DFT results

TaSiC2(10-10) surface (space group P63mc), 13.9 Å slab / DFT (PBE) / γ_surf: 1.50 J/m^2
Y2Sc3N5 (space group I4/mmm), (110) surface, 7.0 Å film / MACE-MPA-0 (machine-learned potential) / γ_surf: 1.07 J/m^2
WTi(100) surface (space group Cmmm), 11.0 Å slab / EAM (force field) / γ_surf: 2.25 J/m^2
CaF2-type NiSi2(111) surface, 18.7 Å slab / DFT-LDA (remark: doubtful: it includes the strain energy of another functional's geometry) / γ_surf: 1.30 J/m^2
AlAg(11-20) surface (space group R-3m), 5.8 Å slab / PET-OMAD-S (machine-learned potential) / γ_surf: 1.13 J/m^2
Al2AsSb(11-20) surface (space group P3m1), 4.2 Å slab / PBE+D3 (remark: doubtful: it includes the strain energy of another functional's geometry) / γ_surf: 0.60 J/m^2
YNbO4 (space group P2/c), (001) surface, 10.5 Å film / BLYP (remark: doubtful: it includes the strain energy of another functional's geometry) / γ_surf: 0.57 J/m^2
AlSb (space group Cmcm), (110) surface, 8.4 Å film / PET-OMat-S (machine-learned potential) / γ_surf: 0.30 J/m^2
γ-TeO2(001) surface, 13.2 Å slab / PET-OMat-S (machine-learned potential) / γ_surf: 0.45 J/m^2
NbSi2C3(11-20) surface (space group P3m1), 6.3 Å slab / MACE-MPA-0 (machine-learned potential) / γ_surf: 2.00 J/m^2
beta-Ga2Se3(010) surface (space group Cc), 18.0 Å slab / BLYP (remark: doubtful: it includes the strain energy of another functional's geometry) / γ_surf: 0.21 J/m^2
ScAlN2 (space group R-3m), (11-20) surface, 7.6 Å film / MACE-MPA-0+D3(BJ) (machine-learned potential) / γ_surf: 3.13 J/m^2
rock-salt BaO(110) surface, 11.9 Å slab / SevenNet-l3i5 (machine-learned potential) / γ_surf: 0.66 J/m^2
TaLaO4(010) surface (space group Cmc21), 15.0 Å slab / MACE-MPA-0 (machine-learned potential) / γ_surf: 0.70 J/m^2
AlNi2Hf2(100) surface (space group P4/mbm), 10.5 Å slab / PET-OMat-S (machine-learned potential) / γ_surf: 2.02 J/m^2
rutile HfO2(001) surface, 8.1 Å slab / DFT (PBE) / γ_surf: 1.98 J/m^2